Calculated properties

NaLa$_2$BiSeS [No. 160] was studied in rev-vdW-DF2, where its enthalpy of formation equals -1.5 eV/atom.
Hf$_5$Ge$_3$C [No. 193] was studied in r2SCAN, where its mass per unit volume equals 12.17 g cm⁻³, its formation energy ΔE$_{cp}$ relative to the most competing phases equals -20 meV per atom, its atomization energy per atom equals 6.53 eV/atom and its density of states at the Fermi level equals 0.51 per eV per atom.
Cu$_3$Be$_2$B$_6$O$_{14}$ [No. 215] was studied in r2SCAN+U (remark: the magnetic order is undecided), where its largest site-resolved magnetic moment equals 0.68 μ_B, its J$_s$ equals 0.00 T and its energy by which FM order is favored over the best competing order equals 0.0 meV per magnetic atom.
ZrNb$_5$In$_2$ [No. 115] was studied in r2SCAN+rVV10, where its net spin moment equals 0.0 μ_B/atom.